According to r2SCAN+rVV10, a CoAl(001)/KNbO3(001)/CoAl(001) capacitor (P4mm film, Co-terminated electrodes) under short-circuit boundary conditions (17 cation planes thick, ending in KO, CsCl-type CoAl strained to fit the film, abrupt single-domain model, at the interface that the polarization points away from) (remark: not checked against measurements) has a N_contacts/A for O(film)–Co(electrode) of 6.3 per nm², a shortest distance from a film oxygen atom to an electrode cobalt atom of 1.80 Å, an average length of interfacial contacts between O atoms of the film and Co atoms of the electrode of 1.80 Å, a N_contacts/A for K(film)–Co(electrode) of 31.7 per nm², a shortest distance from a film potassium atom to an electrode cobalt atom of 2.41 Å and an average length of interfacial contacts between K atoms of the film and Co atoms of the electrode of 3.31 Å.